DFT results

Calculations on [ReO3(OH)(H2O)] dissolved in water (distorted trigonal bipyramidal, singlet) with ωB97M-V/SMD//B3LYP-D4 with no outer waters yield an IAO charge on Re of 2.25 e, an IAO atomic charge averaged over the oxo O atoms of -0.67 e, a net IAO charge on coordinated hydroxide of -0.37 e, an IAO charge on the water ligand of 0.12 e and a most positive IAO partial charge among the hydrogen atoms of 0.437 e.

Calculations on [ReO3F(OH)]- in aqueous media (distorted trigonal bipyramidal, singlet) with ωB97M-V/SMD//B3LYP-D4 with no outer waters yield an IAO charge on Re of 2.27 e, a partial charge of the coordinated fluorine atom in the intrinsic atomic orbital basis of -0.69 e, a net IAO charge on coordinated hydroxide of -0.45 e, an IAO atomic charge averaged over the oxo O atoms of -0.71 e and a most positive IAO partial charge among the hydrogen atoms of 0.405 e.